fourth TS on the aqueous pathway for OH⁻-induced Si–Ge bond cleavage in the SiF$_{3}$–Ge(GeH$_{3}$)$_{3}$ cluster representing SiGe, 3 further explicit waters, etchant at 1 mol/L, associative path; at this point: H transfer | ωB97M-V/SMD//B3LYP-D4 | central Si atomic charge (IAO): 2.02 e | IAO charge on the leaving Ge: -0.43 e
second intermediate in the aqueous cleavage of the Si-Si bond of SiH(OH)-SiH2 in the ring SiH(OH)(SiH2)4 (a cluster model of amorphous silicon) by OH⁻, 3 further explicit waters, etchant at 1 mol/L, associative path; at this point: with the bond broken and a new group on the center | ωB97M-V/SMD//B3LYP-D4 | central Si atomic charge (IAO): 1.23 e | IAO charge on the leaving Si: -0.32 e
the second intermediate in the aqueous cleavage of the Si-Si bond of SiH3-SiH3 (a cluster model of silicon) by OH⁻, 1 further explicit water, etchant at 1 mol/L, associative path; at this point: with the bond broken and a new group on the center | ωB97M-V/SMD//B3LYP-D4 | central Si atomic charge (IAO): 1.01 e | IAO charge on the leaving Si: -0.26 e | bond order (Wiberg) of the new Si–O linkage: 0.76